First-principles data

MoReS4, two-dimensional (2D) nanosheet; PBEsol; E_vac − EF 4.50 eV
MoTaS4, two-dimensional (2D) nanosheet, in-plane uniaxial ε = -0.5%, ⊥ shortest lattice translation; PBE; E_vac − EF 5.96 eV
CdSnSeTe, two-dimensional (2D) nanosheet, constrained to the SnGeSeTe lattice; r2SCAN (remark: doubtful); E_vac − EF 3.86 eV
Ga2SeTe2, two-dimensional (2D) nanosheet; r2SCAN (remark: doubtful); E_vac − EF 5.58 eV
LuTe3 (lutetium tritelluride), two-dimensional (2D) nanosheet; PBEsol (remark: doubtful); E_vac − EF 5.15 eV
NbWTe4, sheet; PBE; E_vac − EF 4.91 eV
VS2 (vanadium disulfide), two-dimensional (2D) nanosheet, constrained to the WS2 lattice; PBEsol; E_vac − EF 6.00 eV
ordered Zr0.5Ti0.5Te2, two-dimensional (2D) nanosheet, biaxial strain ε∥ = -3%; PBEsol; E_vac − EF 4.77 eV